DFT results

According to r2SCAN on HSE06 geometries, Si_Al-Y_Al in sapphire (Al2O3) (charge 0, spin 1/2, about C3 symmetry, nucleus: O with 2 Al at 1.77 to 1.79 Å and 1 Y at 2.17 Å, 2.35 Å from the atom with the most spin, mean of 3 alike) (remark: this charge is never the stable one) has a quadrupole coupling eQVzz/h of ¹⁷O of -3.04 MHz and a net spin on the atom (in its Voronoi cell) of 0.105 electrons.
According to HSE06, Nb on Hf's site next to interstitial F in monoclinic HfO2 (space group P21/c) (charge -1, spin 1/2, about C1 symmetry, nucleus: O with 2 Hf at 2.04 to 2.05 Å and 1 Nb at 2.09 Å, 2.09 Å from the atom with the most spin) (remark: the sign means little, as η is near 1) has a quadrupole coupling eQVzz/h of ¹⁷O of 1.51 MHz and a field-gradient asymmetry η of 0.98.
At the PBEsol on HSE06 geometries level, Ga_Zr-Ta_Zr in m-O2Zr (charge +1, spin 1/2, about C1 symmetry, nucleus: O with 3 Zr at 2.04 to 2.19 Å, 2.74 Å from the atom with the most spin) (remark: a lower, rearranged state exists; the sign means little, as η is near 1) shows a quadrupole coupling eQVzz/h of ¹⁷O of 1.17 MHz.